Within DFT-r2SCAN, NSc4 (space group C2/c) is found to have a mass density of 3.25 g/cm³, a ΔE vs. competing phases of 99 meV/atom, a cohesive energy of 4.96 eV per atom and a DOS at the Fermi level of 0.84 per eV per atom.
Within DFT-PBEsol, BaBe2O4Zn (space group P-62c) is found to have a mass density of 4.95 g/cm³ and a ΔE vs. competing phases of 32 meV/atom.
Cu11NaO16P4 (space group Cm) (ISPIN = 1) was studied in r²SCANh, where its mass density equals 4.89 g/cm³.
Within optB86b-vdW, 1T-SSeTi (space group P3m1) is found to have a mass density of 4.35 g/cm³, a ΔE vs. competing phases of -3 meV/atom and a DOS at the Fermi level of 0.22 per eV per atom.
Al4CoFe9 (space group R-3m) was studied in DFT-r2SCAN, where its mass density equals 6.56 g/cm³, its ΔE vs. competing phases equals 54 meV/atom, its cohesive energy equals 4.55 eV per atom and its DOS at the Fermi level equals 0.67 per eV per atom.
Within DFT-r2SCAN, Ti16C5N3 (space group Cm) is found to have a mass density of 4.67 g/cm³, a ΔE vs. competing phases of 34 meV/atom, a cohesive energy of 6.29 eV per atom and a DOS at the Fermi level of 0.63 per eV per atom.
B3IrNb (space group Cmcm) was studied in DFT-r2SCAN, where its mass density equals 11.00 g/cm³, its ΔE vs. competing phases equals 47 meV/atom, its cohesive energy equals 6.95 eV per atom and its DOS at the Fermi level equals 0.25 per eV per atom.
La2AsS (space group R-3m) was studied in r²SCAN+rVV10, where its mass density equals 5.84 g/cm³, its cohesive energy equals 5.82 eV per atom and its DOS at the Fermi level equals 0.363 per eV per atom.
PbRhSr (space group C2/m) was studied in DFT-r2SCAN, where its mass density equals 8.17 g/cm³, its ΔE vs. competing phases equals -16 meV/atom, its cohesive energy equals 3.88 eV per atom and its DOS at the Fermi level equals 0.45 per eV per atom.
Hf5Ge3 (space group P63/mcm) was studied in DFT-PBEsol, where its mass density equals 12.41 g/cm³, its ΔE vs. competing phases equals 2 meV/atom and its DOS at the Fermi level equals 0.39 per eV per atom.
CuNb4Se6Te2 (space group C2/m) was studied in DFT-r2SCAN, where its mass density equals 6.51 g/cm³, its ΔE vs. competing phases equals 48 meV/atom, its cohesive energy equals 4.60 eV per atom and its DOS at the Fermi level equals 0.42 per eV per atom.
Within DFT-r2SCAN, ThCoGe (space group P4/nmm) (no spin) is found to have a mass density of 10.22 g/cm³, a cohesive energy of 5.34 eV per atom and a DOS at the Fermi level of 2.189 per eV per atom.
Within DFT-r2SCAN, Al16O64Si16SnSr7 (space group P-3) is found to have a mass density of 3.08 g/cm³, a ΔE vs. competing phases of 14 meV/atom and a cohesive energy of 6.38 eV per atom.
Within r²SCAN+rVV10, L-SbOF (space group Pnma) is found to have a mass density of 5.38 g/cm³, a ΔE vs. competing phases of -9 meV/atom and a cohesive energy of 4.12 eV per atom.
Ca2O3Ra (space group P-3m1) was studied in DFT-r2SCAN, where its mass density equals 5.89 g/cm³, its ΔE vs. competing phases equals 133 meV/atom and its cohesive energy equals 5.21 eV per atom.
LiNi4O5 (space group I4/m) was studied in DFT-r2SCAN, where its mass density equals 6.13 g/cm³, its ΔE vs. competing phases equals 29 meV/atom, its cohesive energy equals 4.74 eV per atom and its DOS at the Fermi level equals 0.29 per eV per atom.